When a complex of a nitrogen vacancy and a beryllium atom occupying a boron lattice site in hexagonal BN is calculated with PBE0, the association energy for (Be_B-V_N)[0] from Be_B[-1] + V_N[+1] (> 0 is attractive) is 2.98 eV, the association energy for (Be_B-V_N)[-1] from Be_B[-1] + V_N[0] (> 0 is attractive) is 1.90 eV and the association energy for (Be_B-V_N)[-2] from Be_B[-1] + V_N[-1] (> 0 is attractive) is 0.65 eV. When Cu on Ga's site next to Se on As's site in zinc-blende GaAs in F-43m is calculated with hybrid DFT (HSE06), the association energy for EF at the VBM (> 0 is attractive) is 0.47 eV, the association energy for EF at midgap (> 0 is attractive) is 0.90 eV, the association energy for EF at the CBM (> 0 is attractive) is 0.90 eV and the association energy for neutral pair from neutral constituents (> 0 is attractive) is 1.81 eV. We ran hybrid DFT (HSE06) on a complex of interstitial oxygen and interstitial oxygen in ordered Hf0.5Zr0.5O2 in Pc (an ordered alloy) (remark: O_i–O_i(-4) may not be converged) and found that its association energy for EF at midgap (> 0 is attractive) is 0.63 eV and its association energy for EF at the CBM (> 0 is attractive) is 0.63 eV. When a complex of an aluminum vacancy and a lanthanum atom occupying an aluminum lattice site in alpha-Al2O3 in R-3c is calculated with hybrid DFT (HSE06) (remark: La_Al–v_Al can rearrange into a lower defect; v_Al can rearrange into a lower defect), the association energy for (La_Al-V_Al)[-1] from La_Al[0] + V_Al[-1] (> 0 is attractive) is 2.00 eV.